| compound | space group | theory | remark | AlBNP–AlBNSb mixing energy (P-6m2 endmembers as reference) [meV/atom] |
|---|---|---|---|---|
| Al3B3N3SbP2 | P-62m | PET-OMAD-S (machine-learned potential) | doubtful: it includes the strain energy of another functional's geometry | -49.45 |